Calculated properties

PBEsol predicts that Mn2GdSi2 [I4/mmm] has a net spin moment of 2.06 μ_B/atom. Experiment gives it a saturation moment per atom of 0.874 μB (ThCr2Si2 type, powder, 4.2 K, at 20 kOe, Faraday method). DD-RSH-CAM predicts that B2CS [I-42d] has a computed smallest direct gap of 2.337 eV.